{"compound": "monoclinic ZrO2", "system": "H_i–Va_O pair, charge -2, spin 1/2, on the O site with 4 Zr at a mean 2.21 Å, about C1 symmetry, nucleus: Zr with 1 H at 1.98 Å and 6 O at 2.12 to 2.31 Å, 3.28 Å from the atom with the most spin", "method": "r2SCAN on HSE06 geometries", "remark": "hardly checked against measurements for such a metal; much of the isotropic part may be the PAW potential's error; the isotropic part is numerically unsure by about 3 MHz; the orbital term is left out, and may be large; the isotropic part lacks core polarization; in a test radical the isotropic part was over 25% off the all-electron value", "isotropic hyperfine parameter a for zirconium-91 [MHz]": 6.76}